Computed values

HSE06 run on a Ge dangling bond (backed by three O) near the interface of GeO2 on Ge(001), 3.7 Å into the amorphous GeO2 from interface 2, total charge 0, reaction: Ge-Cl + H2O → Ge-OH + HCl (remark: one path at one site in one model; not checked against measurements) finished: Ea,fwd = 0.66 eV, reverse barrier = 1.08 eV, ΔE = E_final − E_initial = -0.42 eV
HISS run on oxygen vacancy near the a-SiO₂/β-Ga₂O₃(2̄01) interface, 5.1 Å into the amorphous SiO2 from interface 1, total charge 0, reaction: Si-Si + a free H atom → Si• + H-Si, or a bridge of H (remark: one path at one site in one model; not checked against measurements) finished: Ea,fwd = 0.06 eV, reverse barrier = 1.40 eV, ΔE = E_final − E_initial = -1.33 eV
HISS run on a regular Si-O bond near the interface of SiO2 on the polar faces of 4H-SiC (model 4), 1.4 Å into the amorphous SiO2 from interface 1, the Si face, (0001), of 4H-SiC against SiO2, total charge 0, reaction: Si-O + H2 → Si-H + H-O (remark: one path at one site in one model; not checked against measurements) finished: Ea,fwd = 2.46 eV, reverse barrier = 1.04 eV, ΔE = E_final − E_initial = 1.41 eV
HISS run on regular Al–O bond near the Al₂O₃/In₀.₅Ga₀.₅As(110) interface, 1.8 Å into the amorphous Al2O3 from interface 1, the upper (110) face of In0.5Ga0.5As against Al2O3, total charge 0, reaction: Al-O + H2 → Al-H + H-O (remark: one path at one site in one model; may include a change elsewhere in the stack; not checked against measurements) finished: Ea,fwd = 0.72 eV, reverse barrier = 0.19 eV, ΔE = E_final − E_initial = 0.53 eV
HSE06 run on Si DB backed by three Si atoms near the Si(001)/Al₂O₃ interface, 0.5 Å into the Si from interface 2, the lower (001) face of Si against Al2O3, total charge 0, reaction: Si-H + H2O → Si-OH + H2 (remark: one path at one site in one model; the reactants have a lower arrangement; not checked against measurements) finished: Ea,fwd = 1.86 eV, ΔE = E_final − E_initial = -0.28 eV
r2SCAN+rVV10 run on V_O near the m-HfO₂(001)/a-SiO₂ interface, 6.0 Å into the amorphous SiO2 from interface 1, total charge 0, reaction: Si-Si + HF → Si-F + H-Si (remark: one path at one site in one model; not checked against measurements) finished: Ea,fwd = 1.71 eV, reverse barrier = 2.86 eV, ΔE = E_final − E_initial = -1.15 eV
HISS run on regular Al–O bond near the Al₂SiO₅/GaN(0001) interface, 1.1 Å into the amorphous Al2SiO5 from interface 2, the N face, (000-1), of GaN against Al2SiO5, total charge 0, reaction: Al-O + H2 → Al-H + H-O (remark: one path at one site in one model; the bonds that change differ from those named; not checked against measurements) finished: Ea,fwd = 1.36 eV
r²SCAN run on SiO₂/Si₀.₅Ge₀.₅(001) interface with the Si₀.₅Ge₀.₅ strained to Si, Si dangling bond (backed by two Si and one Ge, a model of the Pb1 centre) near the interface, 1.0 Å into the Si0.5Ge0.5 from interface 1, total charge 0, reaction: Si• + HF → Si-F + H (remark: one path at one site in one model; a route with other bond changes is lower; the released atom ends up bonded, not free; not checked against measurements) finished: Ea,fwd = 1.75 eV, reverse barrier = 1.56 eV
RPBE run on In dangling-bond defect (two In–As back bonds, one In–O) in the interfacial region of HfO₂ on In-terminated InAs(001), 0.3 Å into the InAs from interface 1, the upper cation-terminated (001) face of InAs against HfO2, total charge 0, reaction: among the atoms of In• + HF, a step that breaks As-In and F-H and forms As-H (remark: one path at one site in one model; a more direct path may be much lower; not checked against measurements) finished: Ea,fwd = 0.46 eV, reverse barrier = 0.76 eV
RPBE run on Si DB (back bonds: 2 Ge, 1 O) near the HfO₂/SiO₂/Si₀.₇₅Ge₀.₂₅(001) interface (Si₀.₇₅Ge₀.₂₅ pseudomorphic to Si), 0.4 Å into the Si0.75Ge0.25 from interface 4, the lower (001) face of Si0.75Ge0.25 against SiO2, total charge 0, reaction: Si-H + H2S → Si-SH + H2 (remark: one path at one site in one model; not checked against measurements) finished: Ea,fwd = 1.44 eV
HISS run on near-interface N dangling bond back-bonded to three Ga atoms in HfO₂/GaN(0001), 1.2 Å into the GaN from interface 2, the N face, (000-1), of GaN against HfO2, total charge 0, reaction: N-H → bare N + H on a nearby anion (remark: one path at one site in one model; not checked against measurements) finished: Ea,fwd = 2.28 eV, reverse barrier = 0.63 eV, ΔE = E_final − E_initial = 1.65 eV
r²SCAN run on three-coordinated Si defect (2 × Si, 1 × O neighbors) near the interface of Si(001) with HfO₂, 0.4 Å into the Si from interface 1, the upper (001) face of Si against HfO2, total charge 0, reaction: Si• + H2O → Si-OH + H (remark: one path at one site in one model; the released atom ends up bonded, not free; HSE06 and r2SCAN have different tops; not checked against measurements) finished: Ea,fwd = 1.32 eV, reverse barrier = 1.65 eV
HSE06 run on a regular Zr-O bond near the interface of monoclinic ZrO2(001) on amorphous SiO2, 0.3 Å into the monoclinic ZrO2 from interface 1, total charge 0, reaction: Zr-O + H2 → Zr-H + H-O (remark: one path at one site in one model; not checked against measurements) finished: Ea,fwd = 1.62 eV, reverse barrier = 0.59 eV, ΔE = E_final − E_initial = 1.03 eV
HISS run on O3≡Si• dangling bond near the SiO₂/Si₀.₇₅Ge₀.₂₅(110) interface, with the Si₀.₇₅Ge₀.₂₅ pseudomorphically strained to Si, 4.3 Å into the amorphous SiO2 from interface 2, total charge 0, reaction: Si-H + H′2 → Si-H′ + HH′ (remark: one path at one site in one model; the same calculation in HSE06 missed its lab check) finished: Ea,fwd = 2.73 eV, reverse barrier = 2.63 eV, ΔE = E_final − E_initial = 0.10 eV
RPBE run on Si•(O₂Si) dangling bond near the Si(111)/SiO₂ boundary, 1.4 Å into the amorphous SiO2 from interface 1, total charge 0, reaction: Si• + HCl → Si-Cl + H (remark: one path at one site in one model; the released atom ends up bonded, not free; the start was held apart, and is no minimum; more than one step, with one saddle converged; the path dips below its start; not checked against measurements) finished: Ea,fwd = 0.18 eV
r2SCAN+rVV10 run on vacant O site near the boundary between non-crystalline La₂O₃ and non-crystalline SiO₂, 2.4 Å into the amorphous La2O3 from interface 1, total charge 0, reaction: the O vacancy + H2 → 2 H on its cations (remark: one path at one site in one model; the start was held apart, and is no minimum; a doubtful saddle; no saddle lies above both ends; a lower spin state wasn't relaxed; not checked against measurements) finished: Ea,fwd = 0.00 eV
HISS run on a Si dangling bond (backed by one Ge, one O and one Si) near the interface of HfO2/SiO2 on Si0.5Ge0.5(001) strained to Si, 0.7 Å into the Si0.5Ge0.5 from interface 1, the upper (001) face of Si0.5Ge0.5 against SiO2, total charge 0, reaction: Si-H → H in one of that atom's back bonds (remark: one path at one site in one model; the same calculation in HSE06 missed its lab check) finished: Ea,fwd = 2.41 eV
HISS run on Si DB backed by three N atoms near the interface of Si₃N₄ with the polar faces of Al₀.₂₅Ga₀.₇₅N, 1.0 Å into the amorphous Si3N4 from interface 2, the N face, (000-1), of Al0.25Ga0.75N against Si3N4, total charge 0, reaction: Si-H + NH3 → Si-NH2 + H2 (remark: one path at one site in one model; not checked against measurements) finished: Ea,fwd = 2.26 eV, reverse barrier = 1.36 eV, ΔE = E_final − E_initial = 0.90 eV
HSE06 run on vacant O site near the boundary between non-crystalline HfO₂ and non-crystalline InGaZn₄O₇, 0.2 Å into the amorphous HfO2 from interface 1, total charge 0, reaction: the O vacancy + H2 → 2 H on its cations (remark: one path at one site in one model; the climb out of an intermediate well exceeds this barrier; more than one step, with one saddle converged; not checked against measurements) finished: Ea,fwd = 0.41 eV
r²SCAN run on oxygen vacancy near the a-Al₂O₃/β-Ga₂O₃(2̄01) interface, 1.0 Å into the amorphous Al2O3 from interface 2, total charge 0, reaction: the O vacancy + H2 → 2 H on its cations (remark: one path at one site in one model; not checked against measurements) finished: Ea,fwd = 0.92 eV, reverse barrier = 2.80 eV, ΔE = E_final − E_initial = -1.87 eV
r²SCAN run on missing nitrogen atom near the interface of Al₀.₂₅Ga₀.₇₅N coherently grown on GaN(0001), 6.0 Å into the Al0.25Ga0.75N from interface 1, the Ga face, (0001), of GaN against Al0.25Ga0.75N, total charge +1, reaction: the N vacancy + H2 → 2 H on its cations (remark: one path at one site in one model; the H2 is bound to the site; not checked against measurements) finished: Ea,fwd = 0.14 eV, reverse barrier = 1.85 eV, ΔE = E_final − E_initial = -1.71 eV
r²SCAN run on Ge DB backed by three Ge atoms near the Ge(001)/HfO₂ interface, 0.7 Å into the Ge from interface 2, the lower (001) face of Ge against HfO2, total charge 0, reaction: among the atoms of Ge• + HCl, a step that breaks Ge-Ge, Hf-O and O-H and forms Ge-H and Hf-Cl (remark: one path at one site in one model; a more direct path may be much lower; the start was held apart, and is no minimum; more than one step, with one saddle converged; not checked against measurements) finished: Ea,fwd = 1.90 eV
r2SCAN+rVV10 run on regular Si–O bond near the interface between amorphous SiO₂ and amorphous Al₂O₃ on top of it, 0.4 Å into the amorphous Al2O3 from interface 1, total charge 0, reaction: Si-O + H2 → Si-H + H-O (remark: one path at one site in one model; more than one step, with one saddle converged; not checked against measurements) finished: Ea,fwd = 3.03 eV, reverse barrier = 2.18 eV
r²SCAN run on an N dangling bond (backed by three Ga) near the interface of Al2O3 on GaN(0001), 1.0 Å into the GaN from interface 2, the N face, (000-1), of GaN against Al2O3, total charge 0, reaction: N• + H2 → N-H + H (remark: one path at one site in one model; the start is hardly a minimum; the top is that of the reactants' approach, before the bond breaks; not checked against measurements) finished: Ea,fwd = 0.00 eV
r²SCAN run on near-interface N dangling bond back-bonded to two Al and one Ga for SiO₂ on polar Al₀.₂₅Ga₀.₇₅N faces, 0.8 Å into the Al0.25Ga0.75N from interface 2, the N face, (000-1), of Al0.25Ga0.75N against SiO2, total charge 0, reaction: N-H → bare N + H on a nearby anion (remark: one path at one site in one model; not checked against measurements) finished: Ea,fwd = 1.12 eV